{"formula": "amorphous silicon nitride with excess silicon and 13 at.% incorporated H (SiN:H, simulated as Si52N56H16)", "case": "one H2 molecule, at one cell's bottleneck, in a ring of 7 Si and 6 N atoms, centred 1.87 Å from the nearest atom of the undisturbed glass, closest contact H to Si 1.97 Å, at the transition state", "xc": "r2SCAN+rVV10", "remark": "the glass is a bond-switching model", "harmonic wavenumber of the guest with the glass held still (highest mode) [cm-1]": 4140, "harmonic wavenumber of the guest with the glass held still (2nd highest mode) [cm-1]": 1140, "harmonic wavenumber of the guest with the glass held still (3rd highest mode) [cm-1]": 740, "harmonic wavenumber of the guest with the glass held still (4th highest mode) [cm-1]": 570, "harmonic wavenumber of the guest with the glass held still (5th highest mode) [cm-1]": 280}
{"formula": "glassy Zr2Al2O7", "case": "one Ne atom, at one cell's bottleneck, in a ring of 4 Al, 1 Zr and 5 O atoms, centred 1.46 Å from the nearest atom of the undisturbed glass, closest contact Ne to O 2.18 Å, at the transition state", "xc": "r2SCAN+rVV10", "remark": "a learned potential made the glass; bonds of the glass change", "harmonic wavenumber of the guest with the glass held still (highest mode) [cm-1]": 420, "harmonic wavenumber of the guest with the glass held still (2nd highest mode) [cm-1]": 290}
{"formula": "glassy Y2O3", "case": "one H2 molecule, at rest in the deepest energy well of a single cell, centered 2.28 Å from the closest atom of the undisturbed matrix, with a closest contact of 2.05 Å between H and O", "xc": "r2SCAN+rVV10", "remark": "a learned potential made the glass; for the intact gas, which may also react with the glass", "harmonic wavenumber of the guest with the glass held still (highest mode) [cm-1]": 4030, "harmonic wavenumber of the guest with the glass held still (2nd highest mode) [cm-1]": 950, "harmonic wavenumber of the guest with the glass held still (3rd highest mode) [cm-1]": 700, "harmonic wavenumber of the guest with the glass held still (4th highest mode) [cm-1]": 620, "harmonic wavenumber of the guest with the glass held still (5th highest mode) [cm-1]": 390, "harmonic wavenumber of the guest with the glass held still (6th highest mode) [cm-1]": 340}
{"formula": "amorphous SiOₓ with x = 1.75 (modelled as Si40O70)", "case": "one NH3 molecule, at one cell's lowest site, centred 2.49 Å from the nearest atom of the undisturbed glass, closest contact H to O 2.21 Å, at rest", "xc": "r2SCAN+rVV10", "remark": "the glass is a bond-switching model", "harmonic wavenumber of the guest with the glass held still (highest mode) [cm-1]": 3550, "harmonic wavenumber of the guest with the glass held still (2nd highest mode) [cm-1]": 3520, "harmonic wavenumber of the guest with the glass held still (3rd highest mode) [cm-1]": 3420, "harmonic wavenumber of the guest with the glass held still (4th highest mode) [cm-1]": 1630, "harmonic wavenumber of the guest with the glass held still (5th highest mode) [cm-1]": 1620, "harmonic wavenumber of the guest with the glass held still (6th highest mode) [cm-1]": 1210}
{"formula": "amorphous GeS2", "case": "one Ne atom, at one cell's lowest site, centred 3.13 Å from the nearest atom of the undisturbed glass, closest contact Ne to S 3.15 Å, at rest", "xc": "r2SCAN+rVV10", "remark": "a learned potential made the glass", "harmonic wavenumber of the guest with the glass held still (highest mode) [cm-1]": 80, "harmonic wavenumber of the guest with the glass held still (2nd highest mode) [cm-1]": 60, "harmonic wavenumber of the guest with the glass held still (3rd highest mode) [cm-1]": 50}
{"formula": "glassy GeSe2", "case": "one Kr atom, at one cell's bottleneck, in a ring of 10 Ge and 10 Se atoms, centred 2.55 Å from the nearest atom of the undisturbed glass, closest contact Kr to Se 3.10 Å, at the transition state", "xc": "r2SCAN+rVV10", "remark": "a learned potential made the glass", "harmonic wavenumber of the guest with the glass held still (highest mode) [cm-1]": 110, "harmonic wavenumber of the guest with the glass held still (2nd highest mode) [cm-1]": 80}
{"formula": "amorphous Ga2O3", "case": "one Ne atom, at one cell's bottleneck, in a ring of 4 Ga and 4 O atoms, centred 1.59 Å from the nearest atom of the undisturbed glass, closest contact Ne to O 2.20 Å, at the transition state", "xc": "r2SCAN+rVV10", "remark": "a learned potential made the glass", "harmonic wavenumber of the guest with the glass held still (highest mode) [cm-1]": 450, "harmonic wavenumber of the guest with the glass held still (2nd highest mode) [cm-1]": 310}
{"formula": "amorphous Na2Si2O5", "case": "one N2 molecule, at one cell's lowest site, centred 2.31 Å from the nearest atom of the undisturbed glass, closest contact N to Na 2.61 Å, at rest", "xc": "r2SCAN+rVV10", "remark": "a learned potential made the glass; bonds of the glass change", "harmonic wavenumber of the guest with the glass held still (highest mode) [cm-1]": 2470, "harmonic wavenumber of the guest with the glass held still (2nd highest mode) [cm-1]": 230, "harmonic wavenumber of the guest with the glass held still (3rd highest mode) [cm-1]": 180, "harmonic wavenumber of the guest with the glass held still (4th highest mode) [cm-1]": 150, "harmonic wavenumber of the guest with the glass held still (5th highest mode) [cm-1]": 90, "harmonic wavenumber of the guest with the glass held still (6th highest mode) [cm-1]": 60}
{"formula": "glassy WO3", "case": "one Ar atom, at rest in the deepest energy well of a single cell, centered 3.17 Å from the closest atom of the undisturbed matrix, with a closest contact of 3.24 Å between Ar and O", "xc": "r2SCAN+rVV10", "remark": "a learned potential made the glass; its cells are open ones, with large voids", "harmonic wavenumber of the guest with the glass held still (highest mode) [cm-1]": 70, "harmonic wavenumber of the guest with the glass held still (2nd highest mode) [cm-1]": 50, "harmonic wavenumber of the guest with the glass held still (3rd highest mode) [cm-1]": 30}
{"formula": "glassy Si2N2O", "case": "one N2 molecule, at one cell's bottleneck, in a ring of 7 Si, 5 N and 2 O atoms, centred 1.54 Å from the nearest atom of the undisturbed glass, closest contact N to O 2.27 Å, at the transition state", "xc": "r2SCAN+rVV10", "remark": "a learned potential made the glass; for the intact gas, which may also react with the glass", "harmonic wavenumber of the guest with the glass held still (highest mode) [cm-1]": 2400, "harmonic wavenumber of the guest with the glass held still (2nd highest mode) [cm-1]": 480, "harmonic wavenumber of the guest with the glass held still (3rd highest mode) [cm-1]": 330, "harmonic wavenumber of the guest with the glass held still (4th highest mode) [cm-1]": 260, "harmonic wavenumber of the guest with the glass held still (5th highest mode) [cm-1]": 230}
{"formula": "amorphous hydrogenated silicon carbide (a-SiC:H) containing 42 at.% hydrogen (Si40C44H60 model)", "case": "one CO molecule, at one cell's bottleneck, in a ring of 9 Si and 9 C atoms, centred 1.61 Å from the nearest atom of the undisturbed glass, closest contact C to H 1.85 Å, at the transition state", "xc": "r2SCAN+rVV10", "remark": "the glass is a bond-switching model; for the intact gas, which may also react with the glass", "harmonic wavenumber of the guest with the glass held still (highest mode) [cm-1]": 2090, "harmonic wavenumber of the guest with the glass held still (2nd highest mode) [cm-1]": 320, "harmonic wavenumber of the guest with the glass held still (3rd highest mode) [cm-1]": 290, "harmonic wavenumber of the guest with the glass held still (4th highest mode) [cm-1]": 200, "harmonic wavenumber of the guest with the glass held still (5th highest mode) [cm-1]": 170}
{"formula": "amorphous TiSi2O6", "case": "one CH4 molecule, at one cell's lowest site, centred 3.2 Å from the nearest atom of the undisturbed glass, closest contact H to O 2.72 Å, at rest", "xc": "r2SCAN+rVV10", "remark": "a learned potential made the glass", "harmonic wavenumber of the guest with the glass held still (7th highest mode) [cm-1]": 1320, "harmonic wavenumber of the guest with the glass held still (8th highest mode) [cm-1]": 1310, "harmonic wavenumber of the guest with the glass held still (9th highest mode) [cm-1]": 1300, "harmonic wavenumber of the guest with the glass held still (10th highest mode) [cm-1]": 220, "harmonic wavenumber of the guest with the glass held still (11th highest mode) [cm-1]": 160, "harmonic wavenumber of the guest with the glass held still (12th highest mode) [cm-1]": 150}
{"formula": "SiO2 glass with six Si atoms per OH group (represented by Si36O75H6)", "case": "one Cl2 molecule, at rest in the deepest energy well of a single cell, centered 3.03 Å from the closest atom of the undisturbed matrix, with a closest contact of 2.29 Å between Cl and H", "xc": "r2SCAN+rVV10", "remark": "the glass is a bond-switching model", "harmonic wavenumber of the guest with the glass held still (highest mode) [cm-1]": 510, "harmonic wavenumber of the guest with the glass held still (2nd highest mode) [cm-1]": 140, "harmonic wavenumber of the guest with the glass held still (3rd highest mode) [cm-1]": 120, "harmonic wavenumber of the guest with the glass held still (4th highest mode) [cm-1]": 90, "harmonic wavenumber of the guest with the glass held still (5th highest mode) [cm-1]": 70, "harmonic wavenumber of the guest with the glass held still (6th highest mode) [cm-1]": 50}
{"formula": "borosilicate glass (Si30B8O72 model, Si:B = 15:4)", "case": "one NH3 molecule, at rest in the deepest energy well of a single cell, centered 2.13 Å from the closest atom of the undisturbed matrix, with a closest contact of 1.64 Å between N and B", "xc": "r2SCAN+rVV10", "remark": "the glass is a bond-switching model", "harmonic wavenumber of the guest with the glass held still (highest mode) [cm-1]": 3510, "harmonic wavenumber of the guest with the glass held still (2nd highest mode) [cm-1]": 3460, "harmonic wavenumber of the guest with the glass held still (3rd highest mode) [cm-1]": 3370, "harmonic wavenumber of the guest with the glass held still (4th highest mode) [cm-1]": 1640, "harmonic wavenumber of the guest with the glass held still (5th highest mode) [cm-1]": 1620, "harmonic wavenumber of the guest with the glass held still (6th highest mode) [cm-1]": 1380}
{"formula": "a-Si:H with C_H = 10 at.% (simulation cell: H12Si108)", "case": "one Xe atom, at one cell's bottleneck, in a ring of 12 Si atoms, centred 2.44 Å from the nearest atom of the undisturbed glass, closest contact Xe to Si 2.78 Å, at the transition state", "xc": "r2SCAN+rVV10", "remark": "a learned potential made the glass; one of the path's saddles is unconfirmed, so the barrier may be too low; a lower path may be missing", "harmonic wavenumber of the guest with the glass held still (highest mode) [cm-1]": 180, "harmonic wavenumber of the guest with the glass held still (2nd highest mode) [cm-1]": 150}
{"formula": "amorphous HfAl2O5", "case": "one Kr atom, at one cell's bottleneck, in a ring of 4 Al, 2 Hf and 6 O atoms, centred 1.54 Å from the nearest atom of the undisturbed glass, closest contact Kr to O 2.54 Å, at the transition state", "xc": "r2SCAN+rVV10", "remark": "a learned potential made the glass; bonds of the glass change; a lower path may be missing", "harmonic wavenumber of the guest with the glass held still (highest mode) [cm-1]": 230, "harmonic wavenumber of the guest with the glass held still (2nd highest mode) [cm-1]": 180}